Relaxed structures from a DFT study of these cases:
- an N vacancy with added H near the interface of Al2O3 on GaN(0001)
- an N vacancy near the interface of Al2O3 on GaN(0001)

They can include metastable forms and reference structures, such as a clean host or a free molecule. Learned potentials proposed many of the starting structures, and made any amorphous part.

A periodic cell (Al52Ga75H5N74O79, charge +4), relaxed in r2SCAN:
285
Lattice="11.4785 0 0 -0.4415 11.47 0 -0.3313 -0.3754 23.6772" pbc="T T T"
N 7.85 5.497 0.041
N 0.793 10.091 0.042
N 8.731 2.458 0.11
N 2.523 4.008 0.085
N 10.948 4.788 0.143
N 6.535 0.173 0.229
N 0.332 1.686 0.182
N 4.748 6.264 0.168
N 6.958 8.555 0.154
N 3.901 9.366 0.182
N 1.678 7.059 0.273
N 10.035 7.836 0.296
N 9.151 10.894 0.288
Ga 5.157 1.482 0.651
Ga 2.156 2.186 0.665
Ga 10.467 2.998 0.739
Ga 7.35 3.736 0.656
Ga 4.32 4.466 0.72
Ga 2.543 10.626 0.726
Ga 8.293 0.733 0.836
Ga 1.221 5.238 0.79
Ga 9.559 6.011 0.778
Ga 6.553 6.754 0.755
Ga 3.488 7.578 0.788
Ga 0.329 8.366 0.808
Ga 5.666 9.83 0.806
Ga 10.962 11.337 0.782
Ga 8.676 9.092 0.871
N 5.183 1.44 2.664
N 2.109 2.183 2.662
N 10.496 2.955 2.712
N 7.4 3.726 2.679
N 4.324 4.488 2.707
N 9.597 6.022 2.747
N 6.528 6.788 2.732
N 3.45 7.568 2.745
N 2.539 10.618 2.71
N 10.95 11.377 2.74
N 8.285 0.689 2.777
N 1.227 5.259 2.8
N 0.342 8.342 2.761
N 8.721 9.092 2.806
N 5.649 9.857 2.757
Ga 6.507 0.184 3.342
Ga 3.437 0.925 3.318
Ga 0.351 1.69 3.334
Ga 8.72 2.475 3.349
Ga 5.651 3.204 3.308
Ga 2.587 3.935 3.27
Ga 10.888 4.732 3.3
Ga 7.827 5.496 3.337
Ga 4.768 6.273 3.326
Ga 1.684 7.095 3.305
Ga 3.877 9.365 3.342
Ga 10.048 7.807 3.361
Ga 6.955 8.57 3.378
Ga 0.792 10.122 3.378
Ga 9.175 10.883 3.374
N 6.517 0.18 5.31
N 3.422 0.929 5.309
N 0.351 1.69 5.324
N 8.749 2.463 5.33
N 5.65 3.215 5.298
N 2.567 3.952 5.311
N 10.919 4.732 5.333
N 7.85 5.509 5.312
N 4.759 6.282 5.307
N 1.67 7.063 5.323
N 10.061 7.796 5.335
N 6.969 8.582 5.337
N 3.868 9.35 5.316
N 0.779 10.1 5.344
N 9.185 10.873 5.341
Ga 1.231 5.252 5.455
Ga 8.287 0.669 5.931
Ga 5.189 1.436 5.924
Ga 2.101 2.176 5.944
Ga 7.416 3.729 5.925
Ga 4.34 4.497 5.885
Ga 9.6 6.027 5.933
Ga 6.536 6.797 5.917
Ga 3.449 7.565 5.902
Ga 0.327 8.324 5.945
Ga 8.742 9.086 5.948
Ga 5.643 9.867 5.92
Ga 2.543 10.615 5.939
Ga 11.382 -0.092 5.968
Ga 10.509 2.941 5.955
N -0.089 -0.086 7.946
N 8.291 0.646 7.899
N 5.166 1.442 7.897
N 7.444 3.735 7.9
N 4.334 4.517 7.86
N 9.602 6.022 7.911
N 6.534 6.82 7.876
N 3.435 7.558 7.876
N 0.322 8.306 7.921
N 8.772 9.071 7.913
N 5.648 9.879 7.881
N 2.521 10.593 7.913
N 2.083 2.178 7.959
N 10.54 2.932 7.953
Ga 6.517 0.189 8.547
Ga 8.712 2.39 8.547
Ga 5.701 3.2 8.498
Ga 4.787 6.311 8.492
Ga 6.985 8.62 8.507
Ga 3.915 9.385 8.513
Ga 3.444 0.856 8.576
Ga 7.785 5.541 8.563
Ga 10.046 7.788 8.611
Ga 0.759 10.125 8.609
Ga 9.179 10.854 8.569
Ga 0.341 1.64 8.679
Ga 2.885 3.688 8.662
Ga 10.505 4.627 8.738
Ga 1.768 7.445 8.702
N 5.634 3.247 10.422
N 4.828 6.357 10.402
N 6.982 8.679 10.437
N 3.881 9.334 10.445
N 6.487 0.253 10.489
N 3.422 0.85 10.533
N 8.764 2.438 10.48
N 2.68 4.223 10.475
N 7.814 5.529 10.524
N 9.179 10.853 10.511
N 10.86 4.719 10.587
N 1.699 7.085 10.556
N 10.061 7.736 10.553
N 0.787 10.001 10.571
N 0.31 1.554 10.678
Ga 1.161 5.317 11.017
H 2.473 3.453 11.103
Ga 7.416 3.704 11.064
Ga 4.534 4.637 11.118
Ga 6.543 6.908 11.099
Ga 3.542 7.579 11.121
Ga 8.741 9.091 11.12
Ga 5.643 9.935 11.088
Ga 8.269 0.651 11.198
Ga 5.168 1.508 11.187
Ga 10.473 2.874 11.24
Ga 2.564 10.479 11.202
Ga 0.29 8.257 11.318
Ga 10.876 11.161 11.337
Ga 9.496 6.047 11.353
Ga 2.006 1.567 11.509
H 8.321 0.581 12.726
O 1.103 5.057 12.817
O 6.573 7.438 12.847
O 4.784 1.914 12.938
O 7.314 3.339 12.861
O 4.819 4.789 12.94
O 3.876 7.526 12.901
O 9.07 8.955 12.929
O 5.255 10.062 12.87
O 1.879 2.5 13.035
O 2.488 10.904 13.028
O 10.397 3.019 13.117
O -0.269 10.683 13.112
O 9.016 6.136 13.162
O 0.228 7.833 13.162
Al 8.121 7.693 13.722
Al 5.614 3.276 13.778
Al 5.276 8.467 13.848
Al 8.689 2.919 13.948
Al 0.484 3.658 13.851
Al 4.073 6.092 13.937
Al 0.874 6.397 13.984
Al 4.101 11.018 13.981
Al 10.537 9.183 14.145
Al 1.108 11.085 14.369
Al 2.86 2.385 14.571
O 8.673 1.327 14.748
O 2.472 6.165 14.748
O -0.247 5.223 14.838
O 6.948 8.68 14.866
O 5.571 0.523 15.032
O 4.153 3.571 14.993
Al 9.35 5.765 14.965
O 4.212 9.501 14.972
O 3.107 0.681 15.142
O 5.083 6.923 15.075
O 9.632 7.655 15.101
O 0.447 0.764 15.221
O 6.714 2.99 15.212
O 8.985 4.056 15.199
O 0.685 9.551 15.229
O 9.434 10.272 15.237
O 1.387 3.125 15.335
Al 10.162 0.526 15.407
Al 7.064 1.186 15.63
O 7.528 5.988 15.652
Al 7.951 9.681 15.974
Al 6.5 7.363 16.159
Al 7.458 4.262 16.302
Al 4.558 0.861 16.541
Al 2.484 6.533 16.489
O 7.269 11.137 16.599
Al 0.637 2.031 16.674
Al 4.333 3.97 16.736
Al -0.106 5.172 16.67
O 0.755 6.694 16.737
Al 4.087 9.214 16.675
O 10.331 1.562 16.82
O 2.649 8.235 16.837
O 9.757 5.861 16.941
Al 0.952 8.945 16.887
Al 9.58 7.635 17.08
O 7.943 8.298 17.092
O 6.174 1.493 17.234
O 3.794 2.365 17.253
O 5.91 4.545 17.353
O 3.19 5.209 17.397
O 5.332 8.099 17.363
O 10.724 8.925 17.441
O 0.13 3.661 17.505
O 4.004 10.792 17.488
O 8.505 3.865 17.772
Al 7.137 0.398 18.125
O 1.533 1.415 18.125
Al 9.509 2.479 18.053
O 1.529 9.819 18.448
Al 9.05 5.381 18.723
O 8.494 1.21 18.788
Al 3.267 2.315 18.954
O 9.663 7.209 19.003
Al 5.064 7.697 19.075
Al 10.287 9.371 19.117
Al 1.551 -0.034 19.182
Al 5.874 4.648 19.197
O 5.913 10.811 19.282
O -0.621 11.071 19.289
Al 0.317 3.508 19.389
O 2.143 3.687 19.387
O 10.701 4.983 19.448
Al 2.911 5.338 19.385
O 4.628 6.024 19.404
O 1.637 6.652 19.409
O 3.739 8.83 19.449
O 8.691 10.151 19.377
Al 4.104 10.665 19.397
O 10.568 2.241 19.476
O 3.389 0.603 19.605
O 4.795 3.27 19.645
Al 9.878 0.539 19.7
O 7.516 5.212 19.709
Al 1.931 8.455 19.651
Al -0.223 6.688 19.84
O 6.498 8.103 19.941
Al 7.122 9.694 19.876
O 0.089 8.516 20.083
O 1.579 -0.293 21.132
O 6.724 2.085 21.337
O 0.523 3.637 21.321
O 3.022 5.168 21.309
O 3.976 10.631 21.341
O 9.339 0.652 21.427
Al 5.229 2.936 21.524
O 5.787 4.768 21.525
O 2.024 8.632 21.476
O 3.403 2.294 21.562
O 8.954 3.866 21.588
Al 7.587 5.133 21.637
O 10.774 6.327 21.575
O 7.242 9.763 21.648
Al 3.156 0.462 21.666
O 8.011 6.919 21.734
O 4.827 7.644 21.746
Al 2.229 3.654 21.846
O 10.026 9.273 21.76
Al 0.469 9.592 21.764
Al 8.338 2.14 21.892
Al 10.597 4.527 21.923
Al 6.626 8.074 21.882
Al 4.471 5.902 21.976
Al 3.655 9.002 21.994
Al 9.613 7.538 22.142
Al 8.764 10.49 22.139
H -0.026 1.284 22.837
H 6.24 -0.231 22.884
H 1.34 6.698 22.928
N 3.089 0.51 23.651
N 5.261 2.861 23.652

A periodic cell (Al52Ga75H5N74O79, charge +4), relaxed in r2SCAN:
285
Lattice="11.4785 0 0 -0.4415 11.47 0 -0.3313 -0.3754 23.6772" pbc="T T T"
N 7.845 5.496 0.044
N 0.79 10.091 0.034
N 8.726 2.455 0.101
N 2.521 4.006 0.079
N 10.943 4.788 0.132
N 6.531 0.171 0.224
N 0.33 1.683 0.167
N 4.744 6.265 0.161
N 6.954 8.554 0.151
N 3.899 9.365 0.178
N 1.676 7.06 0.265
N 10.031 7.837 0.295
N 9.148 10.893 0.282
Ga 5.153 1.48 0.643
Ga 7.346 3.733 0.644
Ga 2.153 2.183 0.652
Ga 10.464 2.994 0.718
Ga 4.318 4.466 0.71
Ga 6.546 6.754 0.748
Ga 2.541 10.624 0.717
Ga 8.29 0.73 0.827
Ga 1.22 5.239 0.772
Ga 9.556 6.012 0.767
Ga 3.486 7.578 0.78
Ga 0.328 8.367 0.796
Ga 5.662 9.829 0.801
Ga 10.958 11.336 0.77
Ga 8.67 9.093 0.862
N 2.104 2.18 2.648
N 5.181 1.438 2.658
N 10.491 2.948 2.692
N 7.396 3.723 2.674
N 4.323 4.49 2.699
N 9.591 6.025 2.747
N 6.519 6.791 2.73
N 3.445 7.57 2.74
N 2.537 10.617 2.702
N 10.946 11.376 2.731
N 8.28 0.688 2.77
N 1.228 5.262 2.79
N 0.341 8.347 2.751
N 8.713 9.096 2.8
N 5.645 9.855 2.754
Ga 6.503 0.182 3.337
Ga 3.434 0.925 3.308
Ga 0.348 1.689 3.322
Ga 8.717 2.471 3.335
Ga 5.645 3.203 3.298
Ga 2.587 3.93 3.253
Ga 10.889 4.723 3.264
Ga 7.814 5.495 3.31
Ga 4.759 6.274 3.322
Ga 1.68 7.101 3.295
Ga 10.049 7.821 3.338
Ga 3.873 9.366 3.339
Ga 6.95 8.573 3.376
Ga 0.791 10.128 3.37
Ga 9.173 10.885 3.368
N 6.514 0.176 5.305
N 3.42 0.932 5.294
N 0.344 1.693 5.31
N 8.741 2.461 5.321
N 5.644 3.217 5.291
N 2.566 3.95 5.288
N 10.916 4.726 5.293
N 7.828 5.509 5.307
N 4.748 6.285 5.308
N 1.66 7.066 5.322
N 10.062 7.81 5.321
N 6.965 8.582 5.341
N 3.863 9.352 5.314
N 0.78 10.111 5.337
N 9.183 10.874 5.338
Ga 1.232 5.247 5.412
Ga 9.582 6.025 5.802
Ga 8.282 0.665 5.927
Ga 5.185 1.434 5.915
Ga 2.097 2.177 5.936
Ga 10.502 2.942 5.94
Ga 7.408 3.721 5.903
Ga 4.329 4.496 5.883
Ga 6.519 6.802 5.909
Ga 3.438 7.571 5.908
Ga 0.331 8.344 5.941
Ga 8.738 9.092 5.949
Ga 5.635 9.867 5.925
Ga 2.544 10.625 5.94
Ga 11.38 -0.085 5.967
H 10.936 6.237 7.506
N 9.967 6.071 7.821
N -0.088 -0.083 7.942
N 8.283 0.637 7.896
N 5.174 1.44 7.881
N 2.079 2.189 7.924
N 10.514 2.916 7.932
N 7.452 3.736 7.887
N 4.327 4.514 7.854
N 6.528 6.822 7.879
N 3.428 7.574 7.882
N 0.34 8.335 7.93
N 8.764 9.079 7.919
N 5.644 9.872 7.886
N 2.532 10.615 7.908
Ga 5.673 3.185 8.498
Ga 4.741 6.309 8.51
Ga 6.981 8.631 8.533
Ga 3.906 9.405 8.541
Ga 6.51 0.183 8.554
Ga 3.444 0.879 8.587
Ga 8.706 2.365 8.555
Ga 7.569 5.471 8.645
Ga 0.782 10.154 8.624
Ga 9.187 10.872 8.59
Ga 0.345 1.647 8.675
Ga 2.853 3.707 8.673
Ga 1.772 7.457 8.74
Ga 10.062 7.888 8.67
Ga 10.476 4.537 8.824
N 5.641 3.258 10.412
N 4.792 6.319 10.418
N 6.487 0.247 10.492
N 3.4 0.922 10.529
N 8.754 2.442 10.479
N 2.608 3.971 10.514
N 7.831 5.532 10.521
N 6.983 8.671 10.456
N 3.849 9.369 10.47
N 9.217 10.879 10.53
N 0.349 1.621 10.649
N 10.846 4.715 10.631
N 1.697 7.035 10.576
N 10.065 7.755 10.578
N 0.801 10.008 10.574
Ga 1.223 5.212 11.023
Ga 7.404 3.689 11.083
Ga 4.42 4.564 11.122
Ga 6.51 6.898 11.122
Ga 3.53 7.598 11.141
Ga 5.627 9.931 11.098
Ga 8.271 0.646 11.203
Ga 5.156 1.51 11.177
Ga 8.749 9.124 11.152
Ga 2.538 10.603 11.232
Ga 2.124 2.17 11.267
Ga 10.469 2.851 11.26
Ga 0.317 8.264 11.339
Ga -0.519 11.247 11.341
Ga 9.525 6.056 11.374
H 8.306 0.6 12.731
O 1.087 5.049 12.827
O 4.783 1.958 12.916
O 7.321 3.362 12.874
O 4.81 4.791 12.925
O 6.595 7.404 12.862
O 3.897 7.516 12.911
O 9.075 8.954 12.949
O 5.305 10.023 12.889
O 1.839 2.483 13.055
O 10.386 2.998 13.129
O -0.25 10.688 13.106
O 2.537 10.821 13.081
O 9.024 6.123 13.164
O 0.228 7.834 13.175
Al 8.142 7.679 13.74
Al 5.605 3.293 13.778
Al 0.502 3.62 13.847
Al 4.065 6.073 13.945
Al 5.302 8.425 13.862
Al 8.689 2.907 13.958
Al 0.86 6.383 13.988
Al 4.128 10.938 13.985
Al 10.557 9.199 14.145
Al 1.129 11.111 14.348
Al 2.845 2.386 14.551
O 8.663 1.311 14.751
O -0.261 5.209 14.839
O 2.464 6.17 14.752
O 6.961 8.65 14.876
O 5.552 0.51 15.009
O 4.141 3.582 14.989
Al 9.355 5.742 14.974
O 4.251 9.455 14.995
O 5.094 6.885 15.081
O 9.639 7.636 15.107
O 3.084 0.7 15.17
O 0.439 0.768 15.216
O 6.705 2.981 15.208
O 8.986 4.034 15.217
O 0.69 9.577 15.231
O 9.436 10.261 15.245
Al 10.16 0.517 15.405
O 1.384 3.132 15.365
Al 7.045 1.168 15.617
O 7.538 5.969 15.656
Al 7.954 9.665 15.982
Al 6.506 7.338 16.168
Al 7.454 4.243 16.307
Al 4.528 0.855 16.52
Al 2.466 6.525 16.496
O 7.249 11.115 16.591
Al 0.634 2.016 16.671
Al 4.324 3.968 16.732
Al -0.111 5.136 16.663
Al 4.088 9.193 16.693
O 10.327 1.535 16.83
O 0.748 6.648 16.759
O 2.632 8.231 16.847
Al 0.959 8.993 16.888
O 9.757 5.842 16.957
Al 9.598 7.62 17.073
O 7.954 8.281 17.101
O 6.156 1.478 17.215
O 3.792 2.367 17.257
O 5.905 4.539 17.351
O 3.191 5.209 17.407
O 5.333 8.075 17.371
O 10.736 8.917 17.443
O 0.092 3.634 17.523
O 3.993 10.784 17.482
O 8.494 3.852 17.784
Al 7.124 0.392 18.111
O 1.527 1.417 18.137
Al 9.511 2.471 18.05
O 1.535 9.832 18.458
Al 9.05 5.371 18.723
O 8.483 1.198 18.778
Al 3.259 2.312 18.949
O 9.674 7.207 19.008
Al 5.063 7.686 19.082
Al 10.28 9.355 19.117
Al 1.54 -0.031 19.193
Al 5.872 4.641 19.189
O 5.905 10.806 19.275
O -0.628 11.058 19.293
Al 0.307 3.489 19.395
O 2.134 3.682 19.394
Al 2.907 5.332 19.381
O 4.627 6.016 19.418
O 1.637 6.648 19.418
O 3.738 8.824 19.445
O 8.685 10.141 19.378
Al 4.096 10.663 19.386
O 10.553 2.225 19.489
O 10.69 4.968 19.482
O 3.387 0.603 19.61
O 4.791 3.268 19.648
Al 1.93 8.451 19.648
Al 9.865 0.524 19.691
O 7.51 5.213 19.707
Al -0.219 6.682 19.841
O 6.499 8.098 19.944
Al 7.114 9.693 19.872
O 0.092 8.515 20.085
O 1.575 -0.29 21.134
O 6.717 2.077 21.334
O 0.518 3.618 21.327
O 3.015 5.165 21.309
O 3.976 10.628 21.337
O 9.329 0.645 21.421
Al 5.224 2.933 21.515
O 5.786 4.762 21.531
O 2.024 8.633 21.474
O 3.402 2.291 21.565
O 8.944 3.863 21.588
Al 7.582 5.131 21.629
O 10.781 6.331 21.581
O 7.234 9.762 21.646
Al 3.157 0.46 21.657
O 8.01 6.915 21.735
O 4.825 7.642 21.744
Al 2.226 3.648 21.836
O 10.021 9.27 21.757
Al 0.467 9.589 21.754
Al 8.332 2.135 21.88
Al 10.592 4.527 21.9
Al 6.624 8.072 21.877
Al 4.468 5.899 21.965
Al 3.655 9.002 21.988
Al 9.612 7.537 22.137
Al 8.758 10.486 22.131
H -0.025 1.279 22.822
H 6.236 -0.235 22.879
H 1.339 6.701 22.92
N 3.087 0.507 23.645
N 5.258 2.858 23.65

A periodic cell (Al52Ga75H5N74O79, charge +2), relaxed in r2SCAN:
285
Lattice="11.4785 0 0 -0.4415 11.47 0 -0.3313 -0.3754 23.6772" pbc="T T T"
N 7.857 5.497 0.038
N 0.794 10.088 0.034
N 8.737 2.457 0.105
N 2.525 4.006 0.081
N 10.951 4.787 0.125
N 6.962 8.554 0.149
N 6.539 0.173 0.226
N 0.336 1.686 0.184
N 4.749 6.265 0.165
N 3.905 9.367 0.182
N 1.683 7.062 0.257
N 10.041 7.833 0.292
N 9.154 10.89 0.282
Ga 5.16 1.483 0.658
Ga 2.159 2.189 0.679
Ga 10.472 3.004 0.746
Ga 7.354 3.737 0.658
Ga 4.317 4.468 0.731
Ga 2.545 10.626 0.729
Ga 8.299 0.732 0.838
Ga 1.223 5.242 0.785
Ga 9.569 6.007 0.785
Ga 6.556 6.752 0.758
Ga 3.487 7.577 0.798
Ga 0.337 8.361 0.815
Ga 5.67 9.829 0.811
Ga 10.965 11.335 0.783
Ga 8.681 9.086 0.875
N 5.187 1.442 2.661
N 2.113 2.196 2.666
N 10.503 2.965 2.712
N 7.401 3.729 2.672
N 4.317 4.492 2.71
N 9.611 6.018 2.748
N 6.535 6.789 2.728
N 3.446 7.568 2.747
N 2.542 10.622 2.704
N 10.956 11.374 2.734
N 8.29 0.691 2.772
N 1.231 5.263 2.758
N 0.353 8.335 2.761
N 8.727 9.092 2.804
N 5.652 9.857 2.756
Ga 3.438 0.931 3.325
Ga 0.354 1.692 3.338
Ga 5.649 3.211 3.314
Ga 2.568 3.96 3.301
Ga 10.923 4.742 3.332
Ga 7.839 5.498 3.343
Ga 4.771 6.278 3.335
Ga 1.683 7.068 3.339
Ga 6.511 0.185 3.351
Ga 8.725 2.48 3.353
Ga 10.058 7.806 3.372
Ga 6.96 8.572 3.389
Ga 3.877 9.365 3.353
Ga 0.799 10.117 3.388
Ga 9.181 10.884 3.382
N 6.521 0.182 5.308
N 3.426 0.934 5.299
N 0.35 1.686 5.311
N 8.746 2.467 5.32
N 5.652 3.223 5.289
N 2.564 3.966 5.32
N 10.938 4.738 5.335
N 7.858 5.513 5.307
N 4.77 6.295 5.302
N 1.678 7.054 5.33
N 10.071 7.802 5.334
N 6.975 8.59 5.339
N 3.872 9.359 5.316
N 0.79 10.099 5.343
N 9.191 10.878 5.339
Ga 1.232 5.262 5.701
Ga 8.291 0.674 5.945
Ga 5.192 1.443 5.934
Ga 7.416 3.734 5.938
Ga 4.355 4.51 5.897
Ga 9.609 6.03 5.946
Ga 6.547 6.801 5.931
Ga 3.456 7.576 5.929
Ga 5.643 9.871 5.943
Ga 11.392 -0.095 5.981
Ga 2.1 2.169 5.952
Ga 10.507 2.941 5.959
Ga 0.341 8.324 5.972
Ga 8.751 9.091 5.961
Ga 2.55 10.626 5.964
N -0.063 -0.102 7.944
N 8.298 0.657 7.902
N 5.172 1.452 7.883
N 2.084 2.261 7.948
N 10.52 2.933 7.928
N 7.408 3.74 7.892
N 4.28 4.53 7.871
N 9.633 6.013 7.907
N 6.558 6.816 7.88
N 3.441 7.58 7.885
N 0.364 8.274 7.934
N 8.785 9.08 7.916
N 5.64 9.879 7.893
N 2.533 10.649 7.919
Ga 2.419 4.147 8.209
Ga 6.514 0.2 8.546
Ga 8.71 2.427 8.537
Ga 5.619 3.228 8.489
Ga 4.79 6.316 8.479
Ga 6.991 8.623 8.509
Ga 3.879 9.394 8.537
Ga 3.427 0.96 8.581
Ga 0.351 1.657 8.64
Ga 10.75 4.675 8.642
Ga 7.83 5.523 8.557
Ga 1.736 7.139 8.618
Ga 10.072 7.785 8.598
Ga 0.802 10.086 8.617
Ga 9.2 10.871 8.576
N 5.665 3.244 10.403
N 4.812 6.342 10.393
N 7.002 8.675 10.438
N 6.494 0.248 10.488
N 3.411 0.908 10.527
N 8.757 2.439 10.468
N 7.824 5.531 10.514
N 10.079 7.744 10.544
N 3.862 9.368 10.47
N 9.224 10.88 10.518
N 0.348 1.619 10.628
N 10.858 4.723 10.553
N 1.707 7.036 10.554
N 0.809 10.01 10.574
N 2.649 3.988 10.906
Ga 7.421 3.707 11.05
Ga 1.162 5.263 10.999
Ga 4.515 4.59 11.062
Ga 6.54 6.891 11.077
Ga 3.522 7.59 11.1
Ga 8.777 9.111 11.104
Ga 5.643 9.926 11.064
Ga 8.282 0.656 11.18
Ga 5.163 1.517 11.162
Ga 10.474 2.888 11.18
Ga 2.551 10.592 11.215
Ga 2.114 2.098 11.254
Ga 9.518 6.036 11.31
Ga 0.331 8.251 11.284
Ga -0.516 11.247 11.311
H 2.61 4.057 11.938
H 8.317 0.601 12.71
O 1.032 5.048 12.831
O 6.602 7.4 12.834
O 4.799 1.943 12.913
O 7.317 3.359 12.86
O 4.818 4.793 12.918
O 3.897 7.508 12.887
O 9.089 8.96 12.922
O 5.335 10.006 12.87
O 1.809 2.444 13.078
O 10.374 3.002 13.085
O 9.038 6.127 13.142
O -0.243 10.709 13.095
O 2.556 10.842 13.084
O 0.235 7.853 13.163
Al 5.601 3.298 13.749
Al 8.154 7.681 13.688
Al 0.465 3.609 13.831
Al 5.312 8.399 13.82
Al 8.7 2.9 13.907
Al 4.054 6.072 13.925
Al 4.165 10.905 13.94
Al 0.83 6.386 13.973
Al 10.571 9.21 14.096
Al 1.131 11.143 14.326
Al 2.805 2.401 14.579
O 8.645 1.322 14.747
O 2.442 6.181 14.741
O -0.294 5.214 14.838
Al 9.336 5.734 14.939
O 6.97 8.633 14.856
O 5.525 0.49 15.005
O 4.108 3.594 14.981
O 4.258 9.432 14.97
O 5.093 6.874 15.065
O 9.648 7.626 15.099
O 3.033 0.733 15.218
O 0.411 0.787 15.19
O 6.659 2.98 15.213
O 8.972 4.016 15.193
O 0.702 9.617 15.228
O 9.437 10.251 15.223
Al 10.137 0.508 15.384
O 1.338 3.158 15.381
Al 7.02 1.172 15.598
O 7.531 5.95 15.651
Al 7.956 9.652 15.957
Al 6.508 7.328 16.14
Al 7.452 4.227 16.294
Al 4.498 0.844 16.505
Al 2.436 6.506 16.493
Al -0.147 5.084 16.649
O 7.245 11.104 16.568
Al 0.606 1.986 16.661
Al 4.332 3.969 16.719
Al 4.078 9.171 16.664
O 10.309 1.468 16.846
O 0.743 6.55 16.827
O 2.6 8.226 16.833
Al 0.972 9.077 16.888
O 9.735 5.832 16.961
Al 9.616 7.616 17.035
O 7.966 8.275 17.085
O 6.14 1.455 17.206
O 3.795 2.372 17.262
O 5.909 4.531 17.355
O 3.211 5.215 17.404
O 5.33 8.064 17.353
O 10.759 8.911 17.435
O 0.002 3.578 17.525
O 3.976 10.763 17.462
O 8.491 3.834 17.777
Al 9.533 2.467 18.044
Al 7.13 0.381 18.09
O 1.507 1.404 18.128
O 1.549 9.852 18.468
Al 9.05 5.369 18.705
O 8.478 1.195 18.773
Al 3.276 2.32 18.955
O 9.688 7.224 19.004
Al 5.066 7.682 19.067
Al 10.267 9.32 19.116
Al 1.528 -0.023 19.205
Al 5.879 4.64 19.188
O 5.898 10.8 19.257
O -0.636 11.033 19.305
Al 0.3 3.476 19.396
O 2.126 3.683 19.36
Al 2.914 5.327 19.372
O 4.635 6.014 19.416
O 1.654 6.646 19.436
O 3.739 8.816 19.43
O 8.675 10.13 19.36
Al 4.086 10.657 19.364
O 10.55 2.207 19.506
O 10.693 4.966 19.467
O 3.388 0.608 19.601
Al 1.935 8.449 19.648
Al 9.855 0.507 19.683
O 4.795 3.271 19.656
O 7.519 5.214 19.704
Al -0.207 6.675 19.827
O 6.495 8.097 19.938
Al 7.106 9.693 19.867
O 0.104 8.511 20.082
O 1.575 -0.282 21.137
O 6.723 2.083 21.34
O 0.527 3.622 21.32
O 3.029 5.149 21.304
O 3.973 10.625 21.326
O 9.32 0.633 21.417
Al 5.23 2.938 21.534
O 5.794 4.768 21.531
O 2.032 8.643 21.472
O 3.401 2.29 21.558
O 8.952 3.861 21.582
Al 7.591 5.131 21.637
O 10.784 6.326 21.569
O 7.233 9.761 21.639
Al 3.161 0.46 21.665
O 8.016 6.918 21.728
O 4.826 7.642 21.744
O 10.02 9.265 21.746
Al 0.469 9.59 21.757
Al 8.34 2.133 21.887
Al 2.23 3.647 21.856
Al 10.598 4.524 21.908
Al 6.627 8.07 21.88
Al 4.471 5.898 21.973
Al 3.66 9.004 21.998
Al 9.621 7.53 22.14
Al 8.758 10.48 22.137
H -0.018 1.287 22.839
H 6.243 -0.231 22.882
H 1.347 6.71 22.913
N 3.092 0.51 23.649
N 5.261 2.863 23.65
